Computed values

r2SCAN+rVV10 predicts that the band of the rock of CH3 bonded to C (mixed with the C-C stretch of CH3 bonded to C; rock of CH3 bonded to N; the lower in wavenumber of 2 such; 3 modes per cell) at the reacting site after the step Hf(NEtMe)4 → Hf(NEtMe)3* + NEtMe* on p(2×2) asymmetric-dimer phase of bare Si(100) (1.2 nm² per periodic cell) (remark: the product may have lower forms) has an ω_harm (lowest mode of the band) of 1068 cm⁻¹ and an ω_harm (highest mode of the band) of 1102 cm⁻¹. r2SCAN+rVV10 gives the band of the rock of CH3 bonded to Si (mixed with the motion of the slab's own bonds; 4 modes per cell) at the reacting site before the step O-H* + SiMe3(NMe2) → O-SiMe3* + HNMe2 on alpha-cristobalite SiO2(101) with mixed OSiMe3/OH termination (2.4 and 2.4 groups/nm², respectively) (1.6 nm² per periodic cell) (remark: such values missed their lab check in r2SCAN+rVV10; one of several forms of this termination; less sure, as it couples to atoms that were held) an ω_harm (lowest mode of the band) of 784 cm⁻¹ and an ω_harm (highest mode of the band) of 801 cm⁻¹.